## amorphous Zn2SiO4, reaction Si-O + HF → Si-F + H-O of one molecule with one Si-O bond, mean over 3 typical bonds
rev-vdW-DF2 on r2SCAN+rVV10 geometries results
remark: the same calculation in r2SCAN+rVV10 missed its lab check on reaction energies; a learned potential made the glass; the search is unsure in glasses with a metal; many such bonds gave no path; at some sites the attacked bond doesn't fully break
overall reaction energy from the free gas molecule and guest-free glass to the product (negative if downhill): 0.04 eV

## otherwise clean mixed-dimer InP(001)-(2×4) surface, reaction C2H5* + H* → C2H6(g) (recombinative desorption) at the two atoms of one dimer (In-C2H5 and P-H), 2.77 nm² surface cell
rev-vdW-DF2//r2SCAN+rVV10 results
remark: not checked against measurements; the surface rearranged as it relaxed
energy of reaction to the separated products: -0.20 eV
energy change of reaction up to the adsorbed products: -0.34 eV
desorption energy of the gas-phase product: 0.14 eV

## RuSi(110) (CsCl type, Ru/Si-terminated): cyclo[C(CH2CH3)(SiI)CHCHCHCH]* → cyclo[C(CH2CH3)(Si)CHCHCHCH]* + I*
optB88-vdW//rev-vdW-DF2 results
remark: not checked against measurements
reaction energy with each species adsorbed separately: -0.05 eV

## *Ti(CH₃)₂ → *Ti(CH₂)(CH₃) + *H on the N/Ti-terminated TiN(100) facet
r2SCAN+rVV10//rev-vdW-DF2 results
remark: this method puts whole depositions too far uphill
reaction energy with each species adsorbed separately: 0.90 eV

## the reaction CH3NCH* → CH3NC* + H* on Ni-terminated δ-Ni2Si(100) (axes b < a < c)
r2SCAN+rVV10//rev-vdW-DF2 results
remark: not checked against measurements
reaction energy with each species adsorbed separately: 0.24 eV

## surface reaction Al(CH3)2ClI_ads → Al(CH3)ClI_ads + CH3_ads on Al3Ti(110), Al termination
rev-vdW-DF2 results
remark: this method puts whole depositions too far uphill
reaction energy with each species adsorbed separately: -0.32 eV

## (100) face of MgO with no preadsorbed species, etch step *OH + *OH → *O + H2O(g) (H2O forming from OH and a neighbouring OH; once the site has reacted with 2 HCl), 1.41 nm² surface cell
RPBE//r2SCAN+rVV10 results
remark: not checked against measurements; the initial surface may have a lower form
ΔEr (final state: separated products): 1.00 eV
reaction energy (to the adsorbed products, before desorption): 1.40 eV

## *SiHI2 → *SiI2 + *H on C54-TiSi2(111) (Si-terminated)
r2SCAN+rVV10//rev-vdW-DF2 results
remark: not checked against measurements
reaction energy with each species adsorbed separately: -0.11 eV